When O₄SiSn (Cmmm) (under an applied pressure of 8 GPa) is calculated with DFT-PBE, the calculated band-gap energy is 2.24 eV.